DFT results

Compound, Space group, Case, Theory, Result, experiment
monoclinic Li3RuO4, "P2/c, No. 13", -, time-dependent r2SCAN, position of the main maximum of −Im(1/ε) in TD-DFT 23.9 eV, -
14H-SiC, -, -, Boltzmann equation in r2SCAN, mean relative phonon linewidth at 300 K (r2SCAN) 0.1 %; mean κ_lat at T = 300 K obtained by solving the phonon Boltzmann equation with r2SCAN force constants 339.11 W/(m·K), "SiC (4H, P63mc): thermal conductivity = 4.9 W/(cm K) (300 K)"
tetragonal Ag2MgSiSe4, "I-42m, No. 121", -, r2SCAN+rVV10, atomic volume 24.8 A^3/atom, -
monoclinic Ag2In2TeSe3, "C2, No. 5", -, r2SCAN+rVV10, theoretical band gap 0.39 eV, -
orthorhombic NbV3O8, "Amm2, No. 38", -, HSE06, atomic volume 10.4 A^3/atom, -
monoclinic Mg3NiSi3, "C2/m, No. 12", -, r2SCAN, atomic volume 16.6 A^3/atom, -
orthorhombic CoPd5, "Cmmm, No. 65", (010) slab, r2SCAN, E_vac − E_F 4.90 eV, -
CuAu-ordered GaAlAs2, -, -, r2SCAN+rVV10, calculated density 4.53 g/cm^3; formation energy with respect to competing phases 4 meV atom⁻¹; crystal binding energy relative to isolated atoms 3.74 eV/atom, -
Fe2Ni9Sb, P-3m1, -, r2SCAN, bulk modulus B_0 197 GPa, -
orthorhombic SrCaSn, "Pnma, No. 62", -, "r2SCAN with the gap of HSE06, with independent particles", optical constant k of the film at 633 nm 2.82; index of refraction of the film at 633 nm 4.73, -
ZnBeTe2, I-42d, -, r2SCAN, r2SCAN electronic dielectric constant 7.39, -
tetragonal Y4Pd3Al16, "P4/mmm, No. 123", (001) slab, PBEsol, surface energy 1.25 J m⁻², -
cubic Rb3BiO3, "P2_13, No. 198", -, r2SCAN+rVV10, calculated density 5.23 g/cm^3; formation energy with respect to competing phases -96 meV atom⁻¹; crystal binding energy relative to isolated atoms 3.46 eV/atom, -
trigonal AgScSe2, "P-3m1, No. 164", -, "AMSET without the carriers' screening of phonons (r2SCAN's bands fitted to HSE06's, with spin-orbit coupling)", "POP share of the total electron scattering rate at 300 K (pure crystal) 99 %; ratio of the maximum n-type power factor along the best axis to the worst-axis power factor at the same carrier concentration (AMSET, 300 K) 2.9; AMSET-calculated best-axis power factor (PF) at 300 K, maximized over electron concentration 14.4 μW/(cm K²); electrical conductivity at an electron concentration of 10¹⁹ cm⁻³ and 300 K (AMSET) 43 S/cm; μ_e (n = 10¹⁹ cm⁻³, 300 K, AMSET) 27 cm2/V·s", -
tetragonal CuGaSnS4, "I-4, No. 82", -, HSE06, theoretical band gap 2.21 eV, -
rock salt CdTe, -, -, r2SCAN+rVV10, magnetic moment 0.00 Bohr magnetons per atom, -
rhombohedral Sc4Bi3Se, "R-3m, No. 166", (01-18) slab, r2SCAN, surface energy 0.49 J m⁻², -
tetragonal Ag2MgSiS4, "I-42m, No. 121", -, r2SCAN, calculated density 3.80 g/cm^3; formation energy with respect to competing phases 29 meV atom⁻¹; crystal binding energy relative to isolated atoms 3.75 eV/atom, -
rhombohedral Pt3Se4, "R-3m, No. 166", -, "the bands' velocities (r2SCAN, with PBEsol's spin-orbit correction)", unscreened plasma frequency ω_p from the r²SCAN functional 3.26 eV, -
rhombohedral GaGeO2, "R3m, No. 160", -, r2SCAN, "superconducting gap variation across the Fermi surface (r2SCAN, SOC-corrected where applicable) 74 %; London magnetic penetration depth of the defect-free crystal (r2SCAN plus any SOC correction) 44 nm; ξ_clean (r²SCAN, incl. spin-orbit coupling correction, if any) 189 nm; λ⟨ω²⟩ (r2SCAN, with any SOC correction) 259 meV²; ω_log (r2SCAN, with any SOC correction) 12.2 meV", -
Y3Ir3Zn, Cmcm, -, anisotropic Eliashberg theory in PBEsol, anisotropic Eliashberg T_c 0.5 K, -
hexagonal RbScO2, "P6_3/mmc, No. 194", -, GW (G0W0@r2SCAN), theoretical band gap 5.99 eV, -
YScO3, Ibca, -, "PBE0, of the electrons alone, at long wavelengths", birefringence Δn 0.010; index of refraction (n) 1.933, -
tetragonal Ga2SnTe, "I-42d, No. 122", (111) slab, r2SCAN+rVV10, surface energy 0.68 J m⁻², -